{"formula": "MgCdRe3N6", "sg": "R3", "xc": "r2SCAN", "cell volume per atom [Å³/atom]": 11.2}
{"formula": "Ca2Mn2NiSi3", "sg": "P4/nmm, tetragonal", "xc": "r2SCAN", "net magnetization [Bohr magnetons per atom]": 0.00}
{"formula": "Sc5N3S3", "sg": "Cm, monoclinic", "xc": "r2SCAN", "mass density [g/cc]": 3.52, "E_hull (compound itself excluded from the hull) [meV per atom]": 148, "cohesive energy (E_coh) [eV/atom]": 5.98}
{"formula": "FeB2O4", "sg": "Pc, monoclinic", "xc": "r2SCAN+U", "site magnetic moment (max.) [Bohr magnetons]": 3.36, "μ_0M_s [T]": 0.00, "energy of the lowest non-ferromagnetic order relative to the ferromagnetic state [meV per magnetic atom]": -9}